First-principles data

Q: What does r²SCAN give for an As$_{\mathrm{Sn}}$ center (10-fold site) in In$_3$Au$_3$PdSn$_2$ [P3m1, trigonal] (1 in 8)?
A: The substitutional energy is 0.56 eV.

Q: What does HSE give for Mn$_2$FePtPd$_8$ [Cm, monoclinic]?
A: The DOS near E$_F$ (about ±0.4 eV) is 0.450 states/eV per atom, the spin polarization near the Fermi level is -47.44 % and the maximum site-projected spin moment is 4.407 μB.

Task: estimate the r²SCAN result for the (110) face of ordered NbW$_{0.8}$Mo$_{0.2}$ [P4/mmm, tetragonal] (6.8 Å film).
Answer: specific surface energy 2.96 J m⁻²

Task: estimate the rev-vdW-DF2 result for the (100) surface of CaScTiPt2 [I-4m2] (13.1 Å film).
Answer: specific surface energy 1.50 J m⁻²

Q: What does r2SCAN+SOC give for Ag$_7$AuCuSn$_2$ [Cm, monoclinic] (remark: doubtful: it includes the strain energy of another functional's geometry)?
A: The formation enthalpy is 0.03 eV per atom.

Task: estimate the GGA-PBEsol result for the (100) face of K$_2$PdTe$_2$ [Immm, orthorhombic] (6.0 Å film) (remark: doubtful).
Answer: vacuum work function 3.56 eV

Task: estimate the MACE-MPA-0 (machine-learned potential) result for PbO [P212121].
Answer: formation enthalpy -1.19 eV per atom
Experimentally, PbO (red, P4/nmm) has a formation enthalpy of -218.99 kJ/mol (298 K).

Task: estimate the r²SCAN result for a Fe$_{\mathrm{Li}}$ center in ferroelectric lithium tantalate [R3c, rhombohedral] (1 in 8) (remark: doubtful: the run may have ended in a false, metastable or unconverged electronic or spin state).
Answer: total magnetization of the cell 3 μB and maximum site-projected spin moment 3.309 μB